Calculated properties

t-phase Hf₀.₇₅Zr₀.₂₅O₂ (P42/nmc) with 3.12% Mg (cation-site basis) and 1.56% compensating O vacancies (O-site basis), unstressed, disorder represented by a single Hf₂₃Zr₈MgO₆₃ quasirandom cell by LDA (remark: not checked against measurements) => calculated band gap (counting any defect levels) 4.17 eV
clean Ge(111)-2×2 with adatoms, reaction In(CH3)3(g) → In(CH3)2* + CH3* (dissociative adsorption; In(CH3)2 goes to the Ge rest atom and CH3 to the Ge adatom) at an adatom and the nearest rest atom (bare Ge and bare Ge), 1.66 nm² cell by r²SCAN+rVV10 (remark: not checked against measurements) => adsorption energy before reaction (negative if bound) -0.95 eV, reaction energy (from the separated reactants to the product) -1.80 eV
amorphous In-Ga-O with In:Ga = 1:1, O atom (bonded to 3 In and 1 Ga at 2.09 to 2.51 Å), quenched sample no. 8, free of defects by LAK on r²SCAN geometries (remark: such values missed their lab check; a learned potential made the glass) => quadrupole coupling C_Q of ¹⁷O -3.34 MHz
pristine (110) facet of Cu, ordered monolayer of the carboxylic acid C7H6O2 (R-COOH → RCOO* + ½ H2, R = phenyl), surface density 4.46 molecules per nm², 2 in each cell by r²SCAN+rVV10 on rev-vdW-DF2 geometries (remark: not checked against measurements) => work function of the uncoated surface 4.56 eV